Computed values

1. Ba2CN2I2 in C2/m: PBEsol bulk modulus K 30 GPa
2. Nb2CoSi2(1 0 0) in C2/m, d_slab = 8.4 Å: HSE06 work function 3.97 eV
3. Hg3ZnS2Se2 in Cmm2, Au substituting for Zn, 1 in 4: r²SCAN energy of substitution 2.39 eV
4. HfCr2Al5 in C2/m, neutral hafnium on the aluminum site (next to 8 Al and 4 Hf), 32 atoms/cell: vdW-DF3-opt2 N(E) within ~0.4 eV of E_F 0.685 states/eV per atom
5. La3GaSi in P21/m, (100) surface, 13.7 Å film: PBEsol work function 4.00 eV
6. MgAg3(0001) in P6_3/mmc, d_slab = 4.7 Å: r²SCAN (remark: doubtful) work function 4.07 eV
7. Mg2SiO4 in P-3m1, boron substituting for silicon, 1 of 6 replaced: AM05 (remark: doubtful: it includes the strain energy of another functional's geometry) energy of substitution 3.86 eV
8. Sn2BiSbSe5(0 1 0) in Cm, d_slab = 5.8 Å: HSE06 calculated bandgap 1.61 eV
9. Nb2C in Pbcn, Mo substituting for Nb, 1 in 16: rev-vdW-DF2 N(E) within ~0.4 eV of E_F 0.507 states/eV per atom
10. MgScZnIn in F-43m, silver substituting for magnesium, 1 of 8 replaced: r²SCAN a 6.815 Å, ⟨d⟩ from the doped site to its 8 NNs 2.908 Å, volume change per atom -0.604 %
11. AcHO2(1 0 0) in P2_1, d_slab = 4.2 Å: PBEsol CBM depth below vacuum 1.51 eV
12. TiNbMnRu in P4mm, (110) surface, 15.0 Å film: HSE06 (remark: doubtful: it includes the strain energy of another functional's geometry) surface energy γ 3.14 J/m2